Simulation summary

compound  space group  system  method  remark  result
orthorhombic LaInSiSn  Pmmm  -  PET-OMAD-S (machine-learned potential)  -  formation enthalpy -0.42 eV atom⁻¹
tetragonal SrPdAl3  I4mm  shear strain of +3.38% between the [001] and [110] directions  PET-OMat-S (machine-learned potential)  -  lowest zone-centre optic mode frequency (negative when imaginary) 100.9 1/cm
orthorhombic AlSc2In2N5  Imm2  -  DFT-PBEsol  without LO-TO splitting  ω_max(Γ) 653 1/cm
argyrodite Li6PO5Cl  -  -  r²SCAN+D4  -  calculated smallest valence-to-conduction band gap at the same k-point 6.382 eV
tetragonal Mo2NbSb  P4_2/mmc  -  SCAN  doubtful: it includes the strain energy of another functional's geometry  formation enthalpy -0.11 eV atom⁻¹
tetragonal LaAgMg3In2  P-4m2  -  PBEsol+D3(BJ)  -  formation enthalpy -0.24 eV atom⁻¹
rhombohedral VPbO2  R-3m  +1% uniaxial deformation along [11-20]  DFT-HSE06  -  magnetic moment per atom 0.48 μ_B/atom
AlBNP  Pmm2  +2.4% uniaxial strain along [001]  DFT-HSE06  -  calculated band-gap energy 0.00 eV
tetragonal Cs2HgGeSe4  I-42m  -2.4% uniaxial deformation along [110]  DFT-r2SCAN  -  unit cell dimension a 8.600 angstrom; lattice parameter c 7.138 angstrom; ρ 5.383 g/cc; ⟨dNN⟩ 2.728 angstrom; minimum distance from Hg to its nearest neighbors 2.737 angstrom; distance from Hg to its farthest first-shell neighbor 2.740 angstrom
trigonal Mg2Pb4Se5Te  P3m1  -  evGW0@r²SCAN  -  calculated band-gap energy 1.53 eV
tetragonal Fe4Al3  I4/mmm  -  PBEsol+SOC  -  mean density of states in a window of roughly ±0.2 eV centred on EF 0.612 states/eV per atom; max. atomic spin moment ms 2.287 μ_B; highest atom-resolved orbital moment mL in absolute value 0.054 μ_B
tetragonal V3S2  I4/mmm  at the lattice parameters of Ta3S2  optB88-vdW  -  mean density of states in a window of roughly ±0.2 eV centred on EF 0.988 states/eV per atom